First-principles data

* lanthanum gallium oxide LaGa₃O₆ (C2/c, monoclinic): r²SCAN+rVV10 volume 12.2 Å³ per atom
* strontium manganese gallium oxide SrMnGa₂O₆ (I4₁/a, tetragonal): r²SCAN+U calculated least direct gap 2.33 eV
* hafnium manganese antimonide HfMnSb (F4̄3m, cubic): r²SCAN magnetic moment 0.66 μB per atom
* molybdenum sesquioxide (R3̄c, rhombohedral): r²SCANh volume 10.7 Å³ per atom
* gallium aluminum nitride Ga₃AlN₄ (P6₃mc, hexagonal): HSE06 magnetic moment 0.00 μB per atom
* lithium nickel scandium oxide Li₂NiSc₂O₅ (R3m, rhombohedral): r²SCAN shear modulus 60 GPa, Young's modulus 155 GPa
* (101̄0) intermetallic FeRu₃ surface (P6₃/mmc, hexagonal): r²SCAN work function 4.81 eV
* triberyllium dinitride (R3̄m, rhombohedral): r²SCAN magnetic moment 0.00 μB per atom